First-principles data

r2SCAN+rVV10 gives NaCl(100) [Fm-3m] with a HfSi(110) [Pnma] overlayer (remark: this method failed a lab check: work of separation) an interface separation energy of 0.528 J/m². r2SCAN+rVV10 predicts that Cmcm HfSi2(021) on Fm-3m MgO(100) (remark: this method failed a lab check: work of separation) has an interface separation energy of 0.660 J/m². r2SCAN+rVV10 predicts that TiN(001)/corundum-structured In<sub>2</sub>O<sub>3</sub>(0001) (remark: this method failed a lab check: a work of adhesion's change between two substrates) has a work of interfacial separation per unit area of 1.31 J/m², an effective work of adhesion min(W<sub>sep</sub>, 2γ_metal) of 1.31 J/m² and a contact angle of 105 °. r2SCAN+rVV10 predicts that BN(0001) [P6<sub>3</sub>/mmc] with a TaSi<sub>2</sub>(10-10) [P6<sub>4</sub>22] overlayer, fit 2 (remark: this method failed a lab check: work of separation) has an interface separation energy of 0.597 J/m². r2SCAN+rVV10 predicts that AlAs(110) [F-43m] with a TiO<sub>2</sub>(112) [I4<sub>1</sub>/amd] overlayer has an interface separation energy of 0.897 J/m², a shortest nearest-neighbor distance across the interface of 1.74 angstrom and an interface dipole potential of -0.150 eV. r2SCAN+rVV10 gives ScAlN<sub>2</sub>(010) [Pmc2<sub>1</sub>] [wurtzite (10-10)] with a CaF<sub>2</sub>(111) [Fm-3m] overlayer an interface separation energy of 1.10 J/m², a shortest nearest-neighbor distance across the interface of 2.14 angstrom and an interface dipole potential of 0.192 eV. r2SCAN+rVV10 predicts that Ti<sub>2</sub>AlC(0001) [P6<sub>3</sub>/mmc] with an Y<sub>2</sub>C(0001) [R-3m] overlayer has an interface separation energy of 2.97 J/m², a shortest nearest-neighbor distance across the interface of 3.16 angstrom and a contact potential difference (CPD) of -0.715 eV. r2SCAN+rVV10 gives R-3m Sb(0001) on Fm-3m PbS(111) (remark: this method failed a lab check: work of separation) an interface separation energy of 0.355 J/m².